Computed values

the Mo/o-Hf0.5Zr0.5O2/Mo stack in short circuit ((001)-oriented Pca2_1 film, (110)-oriented metal) (8-cation-layer monodomain film, cation-ordered, sharp interfaces, bcc Mo electrodes strained to the film lattice, 1/2 excess O per terminal cation at the top interface, P referenced to cubic fluorite and directed away from the top electrode) was studied in r2SCAN+rVV10 (remark: not checked against measurements), where its shift of the top interface's electron barrier from the stoichiometric interface's equals -0.21 eV.